Simulation summary

Crystal & Space group & Case & Method & Remark & Result \\
\hline
wurtzite GaN & P6$_{3}$mc & iron–magnesium complex (Fe$_\text{Ga}$–Mg$_\text{Ga}$), charge -1, spin 5/2, about Cs symmetry, nucleus: Mg with 4 N at 2.03 to 2.05 Å, part of the defect, 3.16 Å from the atom with the most spin & DD-PBE0 on HSE06 geometries & - & net spin within the atom's Voronoi cell 0.009 electrons \\
4H-SiC & P6$_{3}$mc & beryllium–phosphorus complex (Be$_\text{Si}$–P$_\text{Si}$), lowest formation energy configuration for each q & r²SCAN & not checked against measurements & minimum principal component of the elastic dipole tensor for q = 0 (positive = expansive) -6.9 eV; P$_{2}$ (q = 0), elastic dipole tensor eigenvalue with P$_{1}$ ≤ P$_{2}$ ≤ P$_{3}$ (positive for expansion) -3.5 eV; elastic dipole tensor, max. principal value (q = 0, > 0 for expansion) -2.6 eV \\
Ti$_{2}$N & P4$_{2}$/mnm & iodine interstitial migration, least favorable direction for diffusion, contained in the (001) plane & RPBE + harmonic transition-state theory on rescaled r²SCAN geometries and vibrations & not checked against measurements; the lowest interstitial has a host atom off its site, which may take a high barrier to reach; in the undisturbed crystal it would dissolve less, bind to vacancies more strongly and perhaps move faster; the small cell strains the interstitial, raising its energy; the small cell strains the saddle, raising its energy; one saddle of the network is mostly a move of host atoms, with an assumed prefactor; most of the impurity would be trapped at vacancies, so a measured diffusivity would be lower; reaching this path from the most stable site may cost more & log₁₀[D(100 °C)/(m² s⁻¹)] -32.1; log₁₀[D(400 °C)/(m² s⁻¹)] -20.8; log₁₀[D(800 °C)/(m² s⁻¹)] -15.6; apparent activation energy of the diffusion coefficient at 400 °C 1.87 eV; log10 of the diffusion pre-exponential factor D$_{0}$ (m²/s) at 400 °C -6.8 \\
subsurface interstitial C under the Al-terminated NiAl(100) surface & - & 1.5 C atoms/nm², most stable site up to 2.15 Å deep & rev-vdW-DF2 & a host atom moved far off its site; metastable, as a structure with a displaced host atom lies lower & ν$_{min}$(C) (lowest of 3 modes, fixed host) 394 cm⁻¹; wavenumber ν̃ of the second highest of three localised carbon vibrations in a static lattice 449 cm⁻¹; highest of the three C normal-mode frequencies in a rigid host 582 cm⁻¹ \\
gas-phase dissociation NbF4(NEtMe) → NbF4 + NEtMe & - & - & ωB97M-V//ωB97X-D3(BJ) & not checked against measurements & 0 K bond dissociation energy 2.98 eV \\
Si3N4 on the polar faces of GaN & - & Si atom (bonded to 3 N at 1.64 to 1.71 Å; 1.9 Å from the defect's centre; 4.5 Å into the amorphous Si3N4 from the interface at the N face (000-1) of GaN) at an N vacancy (charge +3; 5.3 Å into the amorphous Si3N4 from the interface at the N face (000-1) of GaN) in a stack & HSE & one small model of the interface; includes a wider rearrangement of the stack & Si IAO charge (ground state) 1.51 e \\
amorphous oxide with a metal composition of In:Ga:Zn = 5:1:3 & - & In atom (bonded to 5 O; 3.76 Å from the defect) at an O vacancy holding two H (charge 0; as two H on metals; the missing O was bonded to 2 In and 2 Zn; nearest metals In at 2.1 Å, Zn at 2.3 Å, In at 2.4 Å, Zn at 2.6 Å and Zn at 3.7 Å) & r²SCAN & such values missed their lab check, which had only other elements; a learned potential made the glass & ¹¹⁵In nuclear quadrupole coupling constant (C_Q) 167 MHz; quadrupole asymmetry parameter η 0.86 \\
gas-phase addition step Nb((CH$_{3}$)$_{3}$CN)(N(CH$_{3}$)$_{2}$)3 + BCl$_{3}$ → Nb(BCl$_{2}$NC(CH$_{3}$)$_{3}$)(N(CH$_{3}$)$_{2}$)3Cl & - & - & PBE0-D3(BJ)//ωB97X-D3(BJ) & not checked against measurements & ΔH$_{TS}$ (298 K, singlet, step 1 of 2, vs. separated reactants) -5.5 kJ mol⁻¹ \\
a Ge dangling bond (backed by two Si and one Ge) near the interface of SiO2 on relaxed Si0.75Ge0.25(001) & - & 0.9 Å into the Si0.75Ge0.25 from interface 1, total charge +1, reaction: Ge-H → bare Ge + H in a nearby bond & r²SCAN + transition-state theory with a kT/h prefactor & one path at one site in one model; the products have a lower arrangement; the same calculation in HSE06 missed its lab check & log10(k$_{rev}$/s⁻¹) with zero-point energy correction at 125 °C 9.9; log10(k$_{rev}$/s⁻¹) with zero-point energy correction at 400 °C 11.4 \\
elementary step CH$_{3}$CH$_{2}$I* → CH$_{2}$CH$_{2}$I* + H* on CH$_{2}$CHCH$_{2}$-covered Rh(111) with 3.0 preadsorbed CH$_{2}$CHCH$_{2}$ per nm² & - & supercell area of 1.01 nm² & harmonic transition-state theory on optB88-vdW//rev-vdW-DF2 & the same calculation in rev-vdW-DF2 missed its lab check on clean surfaces' barriers; any barrier to entering the layer is left out & common logarithm of the reaction probability per surface collision from the gas phase at 300 °C, layer blocking not included -4.9 \\
beta-Ga$_{2}$O$_{3}$ & C2/m & indium–magnesium complex (In$_\text{Ga}$–Mg$_\text{Ga}$), charge +1, spin 1, on the Ga site with 6 O at a mean 2.00 Å and the Ga site with 6 O at a mean 2.00 Å, about C1 symmetry, nucleus: Ga with 4 O at 1.81 to 1.91 Å, 3.65 Å from the atom with the most spin & r²SCAN on HSE06 geometries & the isotropic part lacks core polarization; in a test radical the isotropic part was over 25% off the all-electron value & A$_{iso}$(⁶⁹Ga) -41.1 MHz; b(⁶⁹Ga) (axial hf term, A∥ = a + 2b) 1.01 MHz \\
amorphous In-Ga-Zn oxide (In:Ga:Zn = 3:1:1) & - & In atom (bonded to 6 O; 3.58 Å from the defect) at interstitial H (charge -1; as H on metal; nearest metals In at 1.9 Å, In at 1.9 Å, Ga at 3.2 Å, Ga at 3.3 Å and Ga at 3.3 Å) & r²SCAN & such values missed their lab check, which had only other elements; a learned potential made the glass; usually not the lowest form at this charge & ¹¹⁵In nuclear quadrupole coupling constant (C_Q) 221 MHz; quadrupole asymmetry parameter η 0.64 \\